Calculated properties

When threefold-coordinated Si atom bonded to two Si and one O, close to the HfSiO4/Si(001) interface (0.6 Å into the Si from interface 2, the lower (001) face of Si against HfSiO4, total charge 0, reaction: Si-Cl + H2O → Si-OH + HCl) is calculated with r²SCAN+rVV10 (remark: one path at one site in one model; not checked against measurements), the reactant-state energy measured from the neutral passivated site and a gas-phase H2O molecule at infinite separation is -1.18 eV and the final-state energy relative to the isolated neutral passivated site and gas-phase H2O is 0.21 eV.
When a Si dangling bond backed by two O and one Si near the SiO2/Si(001) interface (model 2) (0.9 Å into the amorphous SiO2 from interface 1, total charge 0, reaction: Si-F + H2O → Si-OH + HF) is calculated with RPBE (remark: one path at one site in one model; not checked against measurements), the reactant-state energy measured from the neutral passivated site and a gas-phase H2O molecule at infinite separation is 0.15 eV and the relative energy of the transition structure (zero: neutral passivated defect alone + gaseous H2O) is 1.68 eV.